* pristine GaP(110) surface, etch step *GaCl2 + HCl(g) → *GaCl2-Cl + H (on 1 P), where Cl is shared with Ga (HCl splitting its H-Cl bond; once the site has reacted with 2 HCl), 1.25 nm² cell: ωB97M-V//r²SCAN+rVV10 (remark: not checked against measurements) reactant adsorption energy before reaction (negative means binding) -0.62 eV, reaction energy from the separated reactants to the product -0.99 eV
* low-cristobalite SiO2(101) surface with 4.9 Cl per 100 Å², etch step (*O)2SiCl2 + HF(g) → (*O)SiCl2F + *OH (HF breaking the Si-O back bond; once the site has reacted with 1 HCl), 1.63 nm² cell: HSE06-D3(BJ)//r²SCAN+rVV10 with a CCSD(T) cluster correction (remark: not checked against measurements) E_ads of the reactant (negative if bound) -0.16 eV, reaction energy from separated reactants to product 0.33 eV